hybrid DFT (HSE06) gives Ti3TaIn2 (P4/mmm) a calculated band-gap energy of 0.0 eV.
DFT (r2SCAN) gives the (10-10) surface of La3In2Ga (P-3m1) (18.8 Å film) a specific surface energy of 0.9 J/m2.
GLLB-SC gives a two-dimensional structure of Janus SnSSe (P3m1) (1 layer) a calculated minimum direct energy gap of 2.322 eV.
DFT (r2SCAN) predicts that a Ca-for-Mg substitution in cubic ZnRhZrMg (F-43m) (1 in 8) has a lattice parameter a of 6.493 angstrom, an average of the 8 shortest interatomic distances from the doping site of 2.885 angstrom and a per-atom volume change ΔV/V0 of 1.727 %.
hybrid DFT (HSE06) predicts that a P-for-Te substitution in tetragonal Pd5ScTe (P4/mmm) (1 in 4) has a density of electronic states g(E) within roughly 0.4 eV on either side of the Fermi level of 0.241 states/eV per atom.
r²SCAN+rVV10 predicts that a neutral Sr vacancy (site 2 of 2) in rhombohedral CuNiSr2 (R3m) (28-atom cell, from the pure elements) has a ΔEf of 2.3 eV.
hybrid DFT (HSE06) gives monoclinic Sn2As2STe4 (C2/m) a calculated band-gap energy of 0.4 eV.
DFT (PBEsol) gives rhombohedral ZnCuIrSr(11-20) surface (R3m) (8.6 Å film) a density of electronic states g(E) within roughly 0.2 eV on either side of the Fermi level of 0.486 states/eV per atom.
optPBE-vdW gives a neutral Cu vacancy in monoclinic CuRh3 (C2/m) (32-atom cell) a density of electronic states g(E) within roughly 0.4 eV on either side of the Fermi level of 1.481 states/eV per atom.
hybrid DFT (HSE06) predicts that a neutral La interstitial in monoclinic Bi2PdLa (C2/m) (32-atom cell, from the pure elements) (remark: doubtful: it includes the strain energy of another functional's geometry) has a ΔEf of 0.7 eV.
PBEsol+SOC gives tetragonal CoFe7(100) surface (I4/mmm) (4.0 Å film) a density of electronic states g(E) within roughly 0.2 eV on either side of the Fermi level of 1.107 states/eV per atom, a maximum local spin moment of 2.712 μB and a maximum absolute local orbital moment of 0.074 μB.
DFT (r2SCAN) predicts that the (010) surface of Zr2TiRuN4 (P21/m) (4.8 Å film) has a specific surface energy of 2.4 J/m2.